{"compound": "a-SiO2 (4.1 OH/nm²)", "system": "Cl atom (in BCl2; bonded to B; one of 2 alike) of the adsorbed product of the step O-H* + BCl3 → O-BCl2* + HCl, coverage 0.69 per nm²", "method": "PBEsol ΔSCF on r2SCAN+rVV10 geometries", "remark": "its lab check passed, but had no case like this; one small patch, and a learned potential made the glass; the surface is metastable, as it has a lower form; the product may have lower forms", "Cl 2p3/2 core-electron binding energy (CEBE) from the adsorbate-free substrate's vacuum level on a scale anchored to one measured line [eV]": 206.08}
{"compound": "Ru(0001) slab with an ordered (2×2) overlayer of O adatoms in threefold hcp positions (¼ monolayer)", "system": "Cl atom (bonded to Ti, and to 3 Ru of the surface) of intact adsorbed TiCl4, coverage 0.99 per nm²", "method": "RPBE ΔSCF on r2SCAN+rVV10 geometries", "remark": "its lab check passed, but had no case like this; partly dissociated, with a bond stretched by over 18%; at best metastable, as a reacted form is lower; a bond of the surface opens", "Cl 2p3/2 XPS peak position on a Fermi-referenced binding-energy scale calibrated with one measured line [eV]": 198.90}
{"compound": "pristine p(2×2)-reconstructed Si(100) with buckled dimers", "system": "Cl atom (bonded to Si of the surface) of the adsorbed product of the step MoO2Cl2 → MoO2Cl* + Cl*, coverage 0.85 per nm²", "method": "r2SCAN ΔSCF on r2SCAN+rVV10 geometries", "remark": "its lab check passed, but had no case like this; the product may have lower forms; less sure, as electrons probably drifted into a level that the hole pulls down", "Cl 2p3/2 core-electron binding energy (CEBE) from the adsorbate-free substrate's vacuum level on a scale anchored to one measured line [eV]": 204.00}